Calculated properties

SiCl* on Mo(111) by rev-vdW-DF2 -> minimum bond length from adsorbed-species silicon to surface molybdenum 2.56 Å, Si-Cl bond length of the adsorbed species 2.15 Å
SiHOH on Si-terminated Mo<sub>5</sub>Si<sub>3</sub>(110) by rev-vdW-DF2 -> minimum bond length from adsorbed-species silicon to surface molybdenum 2.54 Å, O-H bond length of the adsorbed species 0.97 Å, O-Si bond length of the adsorbed species 1.67 Å, Si-H bond length of the adsorbed species 1.50 Å
SiF2 adsorbed on Si-terminated Mo3Si(110) by rev-vdW-DF2 -> minimum bond length from adsorbed-species silicon to surface molybdenum 2.43 Å, minimum Si(ads)-Si(surf) bond distance 2.50 Å, F-Si bond length of the adsorbed species 1.62 Å
cyclo[CH(SiCl<sub>2</sub>)CHCHCHCH] ring on Si-terminated MoSi<sub>2</sub>(112) (tetragonal phase) by rev-vdW-DF2 (remark: the surface itself rearranges) -> minimum bond length from adsorbed-species silicon to surface molybdenum 2.56 Å, minimum Si(ads)-Si(surf) bond distance 2.82 Å, minimum bond length from adsorbed-species carbon to surface silicon 1.94 Å, largest Cl-Si bond length inside the adsorbate 2.17 Å, Si-C bond length of the adsorbed species 1.91 Å, r<sub>max</sub>(C–C), adsorbate-internal bonds 1.56 Å